Calculated properties

## α-cristobalite SiO2(101) with 4.9 single silanols per nm², O atom (in C4H11O2Si; bonded to H and Si; accepting an H bond from O, donating an H bond to O) of the adsorbed product of the step O-Si(nPr)(OMe)2* + H2O → O-Si(nPr)(OH)(OMe)* + MeOH (earlier: Si(nPr)(OMe)3 binds at O-H and loses OMe as MeOH), coverage 0.61 per nm²
r2SCAN ΔSCF on r2SCAN+rVV10 geometries results
remark: not checked against measurements; the product may have lower forms
O 1s XPS peak shift in binding energy, referenced to O with 2 bonded H neighbours in H₂O vapour: -1.57 eV
initial-state contribution to the O 1s core-level shift relative to O bonded to 2 H in gas-phase H₂O: 0.57 eV
final-state relaxation contribution to the O 1s chemical shift from oxygen bonded to 2 hydrogen atoms in the free H₂O molecule: -2.14 eV

## indium gallium zinc oxide (InGaZnO₄) in P2/m, No. 10, substitutional Sn impurity at the In site paired with a substitutional Mg impurity at the Zn site, Ga and Zn ordered in rows, charge +1, on the In site with 6 O at 2.17 to 2.23 Å, atom: O with 1 Mg at 2.03 Å, 1 Sn at 2.08 Å and 2 In at 2.21 to 2.22 Å, 2.0 Å from the defect
PBEsol ΔSCF on r2SCAN geometries results
remark: such values missed their lab check
O 1s XPS chemical shift vs. the equivalent site in the defect-free crystal: 0.55 eV
O 1s BE shift referenced to the mean over O sites in the pristine host: 0.32 eV